DFT results

tetragonal LiCdPS4 (I-4, tetragonal)
functional: r2SCAN
field gradient Vzz (Li): 0.033 ×10²¹ V/m²
field gradient's asymmetry (Li): 0.00
quadrupole coupling size (Li): 0.032 MHz
highest NQR line (Li): 0.016 MHz
field gradient Vzz (Cd): 4.64 ×10²¹ V/m²
field gradient's asymmetry (Cd): 0.00

monoclinic Au2AlTe3 (Cc, monoclinic)
functional: r²SCAN+rVV10
formation energy: -0.17 eV/atom